DFT results

Br4HgNa2 (Cmmm, orthorhombic), V_Hg^×, 28-atom cell | AM05 | net spin moment of the cell: 2 μB | largest spin moment on one atom: 0.153 μB